| crystal | system | functional | remark | energy barrier measured from the isolated adsorbed reactants [eV] |
|---|---|---|---|---|
| reaction MoO2Br2* + Si* → MoO2Br* + SiBr* on Si-terminated Mo3Si(110) precovered with 11.8 O per nm² | simulation cell of 1.35 nm² in the surface plane | rev-vdW-DF2 | this method missed its lab check on clean surfaces' barriers; the surface itself rearranges; the layer rearranges into a higher form than its reference, and a lower one may exist; the layer has a lower arrangement that the search missed; the barrier may be too low, as DFT didn't follow the whole path; DFT didn't follow the whole path | 1.86 |
| reaction of adsorbed Zn(C₂H₅) with adsorbed WOF₄ to form adsorbed Zn(C₂H₅)F and WOF₃ on W(110) | - | RPBE//rev-vdW-DF2 | a lower path, on which other bonds change too, may exist; only an estimate, as no saddle converged | 1.20 |
| reaction Ru(EtCp)(dmpd)* + O* → Ru(dmpd)* + cyclo[C(CH2CH3)(O)CHCHCHCH]* on Ru(10-15) precovered with 5.9 O per nm² | 1.69 nm² cell, dmpd: 2,4-dimethylpentadienyl | optB88-vdW//rev-vdW-DF2 | the same calculation in rev-vdW-DF2 missed its lab check on clean surfaces' barriers; the layer rearranges into a higher form than its reference, and a lower one may exist; the barrier may be far too high, as the path may not begin at the reactant's lowest pose; the search may have missed a lower arrangement of the layer; the barrier may be too low, as DFT didn't follow the whole path; DFT didn't follow the whole path; the saddle is mainly another motion than the bond's breaking | 3.33 |
| reaction MoO2(acac)2* + H* → MoO2(acac)* + Hacac* on Mo(321) | Hacac: acetylacetone (enol), acac: acetylacetonate | optB88-vdW//rev-vdW-DF2 | the same calculation in rev-vdW-DF2 missed its lab check; a lower path, on which other bonds change too, may exist; the barrier may be far too high, as the path may not begin at the reactant's lowest pose; only an estimate, as no saddle converged | 1.91 |
| reaction Rh(MeCp)(chd)* + H* → Rh(chd)* + MeCpH* on Rh(211) precovered with 11.2 H per nm² | 1.78 nm² cell, MeCpH: 1-methylcyclopentadiene, chd: 1,3-cyclohexadiene | rev-vdW-DF2 | this method missed its lab check on clean surfaces' barriers; an adsorbate's ring lies on the surface, and has nearly left its metal; the barrier may be too low, as DFT didn't follow the whole path; only an estimate, as no saddle converged | 1.09 |
| reaction Ir(EtCp)(chd)* + O* → Ir(cyclo[C(CHCH3)CHCHCHCH])(chd)* + OH* on Ir(111) precovered with 7.4 O per nm² | 1.61 nm² cell, chd: 1,3-cyclohexadiene | optB88-vdW//rev-vdW-DF2 | the same calculation in rev-vdW-DF2 missed its lab check on clean surfaces' barriers; includes a transfer of charge that depends on the cell, and is probably overstated; an adsorbed state may be short-lived | 1.04 |
| reaction Hf(CH3)2Cp2* + H* → Hf(CH3)2(Cp)* + CpH* on Si-terminated HfSi(210) (axes b < c < a) | - | RPBE//rev-vdW-DF2 | only an estimate, as no saddle converged | 1.70 |
| elementary step RuHF₄* + H* → RuF₄* + H₂* on Al/Ru-terminated RuAl(110) | - | optB88-vdW//rev-vdW-DF2 | the same calculation in rev-vdW-DF2 missed its lab check; only an estimate, as no saddle converged | 1.28 |